Calculated properties

Q: What does optB88-vdW//rev-vdW-DF2 give for the surface step MoI* + H* → Mo* + HI* on a Mo(321) surface (remark: the same calculation in rev-vdW-DF2 missed its lab check; no saddle, and the path may rise further; the top lies below the separated reactants or products)?
A: The energy of the proposed path's top above the separately adsorbed reactants is 2.10 eV.